Computed values

Si(110), with one H on each top Si atom, band of the rock of CH3 bonded to Si (the highest in wavenumber of 3 such; 3 modes per cell) at the reacting site after the step Si-H* + SiMe3(NMe2) → Si-SiMe3* + HNMe2, 1.3 nm² cell by PBEsol (remark: not checked against measurements; the product may have lower forms) -> IR intensity per cell with the field normal to the surface 76 km/mol